Q: What does G₀W₀@r2SCAN, with spin-orbit coupling where it matters, at 300 K give for TiNb3O6 in #148?
A: The electron DOS effective mass (G0W0) is 6.01 m_e.

Q: What does G₀W₀@r2SCAN, with spin-orbit coupling where it matters, at 300 K give for BaIn4Te7 in #7 (start: r²SCAN, carriers: electrons)?
A: The electron DOS effective mass (G0W0) is 0.42 m_e.

Task: estimate the G₀W₀@r2SCAN, with spin-orbit coupling where it matters, at 300 K result for BaCaZr2O6 in #44.
Answer: electron DOS effective mass (G0W0) 1.01 m_e

Q: What does G₀W₀@r2SCAN, with spin-orbit coupling where it matters, at 300 K give for BiTiNbO6 in P1?
A: The electron DOS effective mass (G0W0) is 1.28 m_e.